First-principles data

[HSE06] AgZnGa(11-20) surface in #156, 5.8 Å thin film: calculated band-gap energy = 0.0 eV
[optPBE-vdW] HfTiNi2, (11-20) film, about 8 Å thick (on the ordered crystal's own axes), with Pt for the outermost Ni: DOS within ~0.2 eV of E_F = 0.938 states/eV per atom
[HSEsol] HfGe2BiO8 in I-4m2, (100) surface, 6.8 Å film: DOS within ~0.2 eV of E_F = 0.149 states/eV per atom
[PBEsol] Sr2Al3Sn in #166, Ga on the Al site, site fraction 1/12: DOS within ~0.4 eV of E_F = 0.421 states/eV per atom
[vdW-DF3-opt2] ordered CdS0.5Se0.5 in #122: ΔE_f = -0.6 eV per atom
[optB88-vdW] TiPdGe in #189: DOS within ~0.4 eV of E_F = 0.652 states/eV per atom
[BEEF-vdW] CaAl2B2O7 in #167 (remark: doubtful): harmonic mean of the directional hole effective masses = 4.619 m₀
[r2SCAN] LiHSe (lithium hydroselenide) in #9, As on the Se site, site fraction 1/24 (remark: doubtful: the result may have an error that comes from the set-up or the analysis): max. atomic spin moment m_s = 0.101 μB
[PBEsol] Y4RuCu3, film, in (110) orientation,, with a thickness of about 7 Å: DOS within ~0.2 eV of E_F = 0.814 states/eV per atom
[r2SCAN] Sr3Cu4Al2 in #12, Ba on the Sr site (15-fold site), site fraction 1/9: unit cell dimension a = 11.30 Å, lattice constant b = 4.347 Å, c-axis lattice parameter = 8.687 Å, average distance from the dopant site to its 15 nearest neighbors = 3.588 Å, change in cell volume per atom = 1.701 %
[r2SCAN] Al7SiP6As2 in P1, close pair (remark: doubtful: the reference from which the result counts may be unsound): binding energy E_b of the defect pair (negative for attraction) = 0.067 eV
[HSE06] Bi2P2TeS in Pmn21 (remark: doubtful: it includes the strain energy of another functional's geometry): formation energy referenced to the Pnma phases of BiPTe and BiPS = 18.92 meV per atom
[PBEsol] Mn5B2Ge in Fmmm: DOS within ~0.4 eV of E_F = 0.863 states/eV per atom, spin polarisation of the electronic states near the Fermi level = 17.68 %, max. atomic spin moment m_s = 1.588 μB
[HSE06] Li3CuCl4 in R3m, (11-20) surface, 9.5 Å film: electron affinity (EA) = 2.0 eV
[r2SCAN+SOC] hexagonal Ti3Sn(10-11) surface, 6.9 Å thin film: DOS within ~0.2 eV of E_F = 1.327 states/eV per atom
[r2SCAN] TiIr2RhAl4 in #166 (remark: not the ground state): DOS within ~0.2 eV of E_F = 0.481 states/eV per atom, spin polarisation of the electronic states near the Fermi level = 72.30 %, max. atomic spin moment m_s = 1.185 μB
[r2SCAN] Sc3HfAl8 in #160, Mg on the Sc site (next to 12 Al, 1 Hf and 3 Sc), site fraction 1/12: substitution energy = 1.6 eV
[AM05] Ca2AsI(11-20) surface in #166, 10.8 Å thin film: calculated band-gap energy = 1.4 eV
[MACE-MPA-0 (machine-learned potential)] Fe2Co3Ni2 in #12: bulk modulus B = 174 GPa
[PBEsol] Mg2Hg8SeS7Te2 in #5: volume per atom = 27 Å^3/atom
[HSEsol] Ti2TaNbN4(100) surface in #139, 6.5 Å thin film: DOS within ~0.2 eV of E_F = 0.336 states/eV per atom
[HSE06] AsS2, neutral vacancy on the S sublattice (next to 2 As) in a sheet, 30-atom supercell: calculated largest energy gap near the Fermi level = 2.497 eV, calculated E_LUMO − E_HOMO = 2.497 eV
[r2SCAN] Ba6NiCu in P-31c: ΔE_f = 0.0 eV per atom
[PBEsol] ordered W1.5Mo0.5Cr in #123: volume per atom = 14 Å^3/atom
[PBEsol] YAlSi, film, in (110) orientation,, ~7 Å thick, indexed on the ordered crystal's axes, outermost Al replaced by Ga: E_vac − E_F = 4.0 eV
[r2SCAN] SrHfIr2Al in #119: unit cell dimension a = 4.269 Å, c-axis lattice parameter = 11.39 Å, crystallographic density D_x = 10.84 g/cm³, mean nearest-neighbor separation = 2.759 Å, shortest nearest-neighbor distance = 2.625 Å
[HSE06] In4N2AsSb in #25: DOS within ~0.4 eV of E_F = 0.141 states/eV per atom
[r2SCAN+SOC] Zn3S2Se(10-10) surface in #157, 11.5 Å thin film: calculated band-gap energy = 2.7 eV
[PBEsol] Mg2GeSiN4 in Pmn21, Fe substituting for Si, 1 in 4: total spin magnetic moment of the cell = 4 μB, max. atomic spin moment m_s = 2.739 μB
[PBEsol] ordered InP0.8Sb0.2 in #119: elastic stiffness c33 = 83.69 GPa, elastic stiffness c44 = 37.15 GPa, VRH Poisson's ratio = 0.296, hardness (Vickers, empirical estimate) = 4.290 GPa
[vdW-DF2] ordered GaSe0.5S0.5, neutral S-on-Ga antisite defect (next to 1 Ga, 2 S and 1 Se) in a sheet, vs. pure elements, 32 atoms/cell (remark: doubtful: it includes the strain energy of another functional's geometry): ΔE_f = 2.7 eV
[HSE06] MgNi4Ga3 in #166: calculated band-gap energy = 0.0 eV